First-principles data

[r²SCAN, from the elastic constants] Ni11S24 (P2/m, No. 10): vL (polycrystal) = 6.23 km s⁻¹, S-wave velocity VS of the polycrystalline aggregate = 3.72 km s⁻¹, ΘD (elastic) = 486 K
[r²SCAN, from the elastic constants] NaFeO3 (Cmcm): vL (polycrystal) = 7.19 km s⁻¹, S-wave velocity VS of the polycrystalline aggregate = 4.20 km s⁻¹, ΘD (elastic) = 632 K
[r²SCAN, from the elastic constants] Al2MnO5 (Cmcm, No. 63): vL (polycrystal) = 9.61 km s⁻¹, S-wave velocity VS of the polycrystalline aggregate = 5.48 km s⁻¹, ΘD (elastic) = 847 K